Simulation summary

Task: estimate the DFT (PBEsol) result for La2BiO2 (I4/mmm).
Answer: volume per atom 22.9 Å^3/atom

Q: What does DFT (r2SCAN) give for AgAsS (Pnma)?
A: The volume per atom is 23.4 Å^3/atom.

Task: estimate the DFT (r2SCAN) result for Ba8Sb10O27 (R3).
Answer: volume per atom 15.9 Å^3/atom

Q: What does optB86b-vdW give for Ba4O3 (R-3m)?
A: The volume per atom is 25.6 Å^3/atom.